Formula; Space group; System; Method; Remark; Result
MgAu2SiS2TeSe; Cc; -; DFT-PBEsol; -; calculated E_gap 0.0 eV
Al5MoRh4; No. 123; -; DFT (LDA); -; net magnetic moment μ 0.0 μB per atom
BeHg4S5; R3m; -; DFT-PBEsol; -; V/N 23 Å3/atom
Sc2S3; No. 70; under biaxial strain of +2.4% in the (001) plane; r2SCAN+D3(BJ); -; V/N 22 Å3/atom
M-fergusonite LuNbO4; -; same cell size and shape as DyNbO4; HISS; doubtful; conduction-band effective mass 1.29 m0
C20H12F2N4O4; No. 15; under biaxial strain of +1.5% in the (100) plane, other dimensions fixed; optB88-vdW; -; calculated lowest direct bandgap 1.502 eV
CaCoIn; No. 62; -; DFT-r2SCAN; -; longest center-to-vertex distance in the Ca coordination polyhedron 3.295 Å
BaSr4SnS6; C2/m; -; DFT-HSE06; -; "strong-absorption edge at α = 10 × 10⁴ cm⁻¹ 3.725 eV; reflectance at 589 nm 17.23 %; optical constant n at 589 nm 2.419; absorption index k at 589 nm 0.000; optical constant n at 193 nm 1.692; absorption index k at 193 nm 1.190"
MgCd2Hg2Te5; No. 44; -; PET-OMat-S (machine-learned potential); -; V/N 36 Å3/atom
ZrPtNi3Pd; No. 160; -; DFT-r2SCAN; -; calculated E_gap 0.0 eV
Ti4Te3SeH4I4; R3m; -; r2SCAN+rVV10; -; "D_calc 5.938 g/cm³; average nearest-neighbour interatomic distance 2.424 Å; a-axis length 7.164 Å; lattice constant c 21.99 Å; mean bond length between the Ti site and its 3 nearest neighbours 2.069 Å"
Sr2AlTaO6; P4/mmm; started as P4/mmm (form 1); DFT (LDA); doubtful: it includes the strain energy of another functional's geometry; heat of formation -3.5 eV atom⁻¹